First-principles data

[r²SCAN+rVV10] Tl3PrS3 (P2_1/m, No. 11): electron density-of-states effective mass = 0.56 m0, effective density of states at the conduction band edge at 300 K = 1.1e+19 cm^-3, energy difference between the first and second conduction bands = 0.00 eV, hole effective mass = 0.51 m0, valence band DOS mass = 1.0 m0, 300 K effective density of valence-band states N_V = 2.5e+19 cm^-3
[r²SCAN+U] K2ScCrO4 (P2/m, No. 10): electron effective mass at 14° from the normal to the bc plane = 1.8 m0, electron m* (∥ b) = 2.2 m0, electron effective mass in a direction tilted 14 degrees from the c axis = 3.0 m0
[r²SCAN] BaMgPt2Zn (I-4m2, No. 119): DOS at E_F with SOC = 0.34 per eV per atom
[r²SCAN] MnIn2PuO8 (Cmmm, No. 65): magnetic moment on the manganese atom = 2.48 Bohr magnetons, magnetic moment on the plutonium atom = 2.18 Bohr magnetons
[r²SCAN] YCu2AlSi (I4mm, No. 107): D(E_F) = 0.30 per eV per atom
[r²SCAN] Ca3Ag3Ga (C2/m, No. 12): V_zz(Ga) = 5.29 ×10²¹ V/m², η_Q(Ga) = 0.08, magnitude of e²qQ/h at the Ga site = 21.9 MHz, highest ν_NQR(Ga) = 10.9 MHz
[r²SCAN] Ti4CSb2N (P-3m1, No. 164): electron occupation of the 3d subshell per titanium atom = 2.9, E_F-referenced center of mass of the occupied Ti 3d partial DOS = -2.55 eV, electron occupation of the 2p subshell per carbon atom = 3.4, E_F-referenced center of mass of the occupied C 2p partial DOS = -3.60 eV, electron occupation of the 5s subshell per antimony atom = 1.6, E_F-referenced center of mass of the occupied Sb 5s partial DOS = -10.11 eV
[r²SCAN+rVV10] Y4AgTe3 (Cmmm, No. 65): Re(ε) at 633 nm = 0.66, imaginary part of the dielectric function at 633 nm = 7.8
[r²SCAN+U+rVV10] VCl3·6H2O (P2_1/c, No. 14): electron density-of-states effective mass = 9.4 m0, effective density of states at the conduction band edge at 300 K = 7.2e+20 cm^-3, gap to the next-higher conduction band in the same spin channel = 0.00 eV, exchange splitting between the conduction band minima of the two spin channels = 1.26 eV, hole effective mass = 12 m0, valence band DOS mass = 4.9 m0
[r²SCAN] YMnNiSi2 (I-4m2, No. 119): magnetic moment per atom = 0.79 Bohr magnetons per atom
[r²SCAN] CaPd2Si3 (C2/m): reflectance at 450 nm = 48 %, reflectance at 550 nm = 55 %, reflectance at 633 nm = 58 %, reflectance at 650 nm = 58 %
[r²SCAN] RhIrPt2 (R3m, No. 160) (remark: metallic, and in good metals electrons carry most of the heat): B/G = 2.65, longitudinal speed of sound = 4.78 km/s, sound velocity v_T (shear mode) = 2.40 km/s, average acoustic velocity = 2.69 km/s, Debye temp. = 327 K, minimum lattice thermal conductivity = 0.89 W/mK
[r²SCAN] Ca7Sb3N2 (Cmmm, No. 65): imaginary part of the interband dielectric function at 3 eV = 7.8, imaginary part of the interband dielectric function at 5 eV = 9.3
[r²SCAN+rVV10] SnNSe (P21/c): single-crystal elastic constant C46 = 8.3 GPa
[r²SCAN] NiRh2In3 (P-3m1, No. 164): average Bader volume per Ni atom = 13.8 Å^3, average Bader volume per Rh atom = 18.2 Å^3, average Bader volume per In atom = 15.5 Å^3
[r²SCAN] V3CP (Pnma, No. 62): worst-axis ρ_0λ = 18.9 ×10⁻¹⁶ Ω m²
[r²SCAN] La2PtAl6Ge4 (R-3m, No. 166): electron occupation of the 5d subshell per lanthanum atom = 2.1, E_F-referenced center of mass of the occupied La 5d partial DOS = -2.83 eV, electron occupation of the 4f subshell per lanthanum atom = 0.2, E_F-referenced center of mass of the occupied La 4f partial DOS = -1.93 eV, electron occupation of the 5d subshell per platinum atom = 9.0, E_F-referenced center of mass of the occupied Pt 5d partial DOS = -4.74 eV
[r²SCAN+rVV10 shifted to the HSE06 gap] CsCuPo (C2/m, No. 12): calculated absorption onset energy minus bandgap = 0.14 eV, optical absorption edge at 10 μm⁻¹ (direct transitions only) = 2.42 eV, absorption coefficient at 589 nm from direct transitions = 7.8 per μm, ideal solar cell efficiency η (thickness L = 0.5 μm, direct absorption) = 22.9 %
[r²SCAN] KCd2Zn2As2P (R-3m): electron occupation of the 4s subshell per arsenic atom = 1.8, mean energy of the filled arsenic 4s states measured from the valence band edge = -10.92 eV, electron occupation of the 4p subshell per arsenic atom = 4.7, mean energy of the filled arsenic 4p states measured from the valence band edge = -2.60 eV, electron occupation of the 3p subshell per phosphorus atom = 4.8, mean energy of the filled phosphorus 3p states measured from the valence band edge = -2.52 eV
[r²SCAN shifted to the HSE06 gap] TlLa(SeO3)2 (C2/c, No. 15): n(589 nm) at 25° from c = 1.88, index of refraction at 42° to the a-axis for a wavelength of 589 nm = 1.99, b-axis refractive index at 589 nm = 2.02
[r²SCAN + spin-orbit coupling] MnNiIrGa (I-4m2, No. 119): magnetocrystalline anisotropy constant = 7.76 MJ/m³, MAE = 2.5 meV per magnetic atom
[r²SCAN+rVV10] Cd2TeS (P-4m2, No. 115): electron effective mass = 0.12 m0
[r²SCAN+U] Fe2HfSnO6 (P1): single-crystal elastic constant C11 = 312 GPa, single-crystal elastic constant C12 = 155 GPa, single-crystal elastic constant C13 = 141 GPa, single-crystal elastic constant C22 = 289 GPa, single-crystal elastic constant C23 = 129 GPa, single-crystal elastic constant C33 = 247 GPa
[r²SCAN] LiLaZn2H8 (P-3, No. 147): ΔH_f = -0.28 eV/atom
[r²SCAN+U] CoTa2O6 (P321, No. 150): average Bader volume per Co atom = 8.8 Å^3, average Bader volume per Ta atom = 9.1 Å^3, average Bader volume per O atom = 12.2 Å^3
[r²SCAN] Mg5InGa (P4/mmm, No. 123): ΔH_f = -0.08 eV/atom
[r²SCAN] LiBC4N4 (P-43m, No. 215): incompressibility = 30 GPa
[r²SCAN+rVV10] In2SnSbTe4 (P2/m, No. 10): single-crystal elastic constant C46 = 17.1 GPa
[r²SCAN] Hf3ZrSi4 (Pm, No. 6): ħω_p = 2.86 eV, square root of the mean-square Fermi velocity = 5.23 ×10⁵ m/s, ρλ = 32.6 ×10⁻¹⁶ Ω m², minimum plasma frequency = 2.78 eV, ω_p,max = 2.94 eV, resistivity scaling figure of merit ρλ for the best axis = 30.0 ×10⁻¹⁶ Ω m²
[r²SCAN+rVV10] InPSeS3 (P1, No. 1): B/G = 1.85, longitudinal speed of sound = 3.52 km/s, sound velocity v_T (shear mode) = 1.97 km/s, average acoustic velocity = 2.19 km/s, Debye temp. = 223 K, minimum lattice thermal conductivity = 0.49 W/mK
[r²SCAN] Gd3NCl6 (P-1, No. 2): electron occupation of the 3p subshell per chlorine atom = 5.4, mean energy of the filled chlorine 3p states measured from the valence band edge = -2.43 eV
[r²SCAN shifted to the HSE06 gap] La2(SeO3)3 (P-1, No. 2): optical absorption edge at 1 μm⁻¹ (direct transitions only) = 5.57 eV, calculated absorption onset energy minus bandgap = 0.10 eV, optical absorption edge at 10 μm⁻¹ (direct transitions only) = 5.75 eV, absorption coefficient at 589 nm from direct transitions = 0.00 per μm, ideal solar cell efficiency η (thickness L = 0.5 μm, direct absorption) = 0.0 %